Computed values

SnGe₉Si₂ in P4̄m2 was studied in HSE06, where its calculated widest gap in the density of states around E_F equals 0.663 eV and its calculated occupied-unoccupied gap equals 0.663 eV. A neutral Zn vacancy (site 2 of 2) in MgHg2Zn2Te5 in Cm (30-atom cell) was studied in HSE06 (remark: doubtful: the run may have ended in a false, metastable or unconverged electronic or spin state), where its calculated widest gap in the density of states around E_F equals 0.941 eV and its calculated occupied-unoccupied gap equals 0.000 eV. O-site H (H_O) (5-fold site) in paraelectric BaAl₂O₄ (1 out of 24) was studied in PBEsol, where its calculated widest gap in the density of states around E_F equals 3.518 eV and its calculated occupied-unoccupied gap equals 0.000 eV. Experiment gives undoped BaAl2O4 (P63) a band gap of 5.8 eV (approximate). Within AK13, P-site N (N_P) (site 1 of 5) in InGa₇P₅As₃ in Pm (1 out of 10) is found to have a calculated widest gap in the density of states around E_F of 0.465 eV and a calculated occupied-unoccupied gap of 0.465 eV.